## m-hafnia, zirconium substituting for hafnium complexed with strontium substituting for hafnium (Zr_Hf–Sr_Hf), charge -1, spin 1/2, about C1 symmetry, nucleus: Hf with 7 O at 2.03 to 2.28 Å, 3.89 Å from the atom with the most spin
HSE results
remark: the isotropic part lacks core polarization
¹⁷⁷Hf principal hyperfine coupling constant (smallest in magnitude): 4.27 MHz
intermediate-magnitude principal value of the ¹⁷⁷Hf hyperfine tensor: 4.39 MHz
¹⁷⁷Hf principal hyperfine coupling constant (largest in magnitude): 14.3 MHz